Task: estimate the DFT (PBEsol) result for orthorhombic Cs2SnBr3ClI2 [Fmm2] (remark: doubtful).
Answer: orientationally averaged effective hole mass (harmonic average) 0.871 m_0